Mo(PF₃)₆(g) + 3 O₂(g) → Mo(s) + 6 POF₃(g); optB88-vdW//rev-vdW-DF2 (remark: this method missed its lab check, putting depositions too far uphill); reaction energy (electronic): -13.42 eV; ΔG_rxn (200 °C, each gas at 1 bar): -14.73 eV; ΔG_rxn (300 °C, each gas at 1 bar): -14.99 eV; ΔG_rxn (400 °C, each gas at 1 bar): -15.23 eV